Simulation summary

β-trisilicon tetranitride, Si vacancy, charge -3, spin 1/2, about Cs symmetry, nucleus: N with 2 Si at 1.65 to 1.66 Å, with the most spin by DD-PBE0 on HSE06 geometries => ¹⁴N Fermi contact hyperfine constant 26.6 MHz, ¹⁴N anisotropic hyperfine constant b (A∥ = a + 2b) 36.2 MHz, e²Qq/h (¹⁴N) 5.00 MHz, Voronoi atomic spin population ρ 0.740 electrons